Compound, System, Theory, Remark, ⁶⁷Zn quadrupole coupling constant (C_Q) [MHz]
amorphous phase of InGaZnO4 (270 K/ps quench), "Zn atom (bonded to 4 O; 2.85 Å from the defect) at an O vacancy (charge 0; the missing O was bonded to 2 In and 1 Zn; nearest metals Zn at 1.7 Å, In at 1.9 Å, In at 2.4 Å, Zn at 2.9 Å and Zn at 3.1 Å)", LAK on r2SCAN geometries, such values missed their lab check; a learned potential made the glass, 28.1